Calculated properties

formula; case; method; remark; segregation energy at the most favorable segregation site, referenced to the lowest-energy bulk Ru site (negative means segregation is favorable) [eV]
Co at the symmetric tilt GB in hcp Ru with boundary plane (10-12) and tilt axis [1-210]; 1.46 solute atoms/nm²; RPBE; the same calculation in r2SCAN missed its lab check; -0.46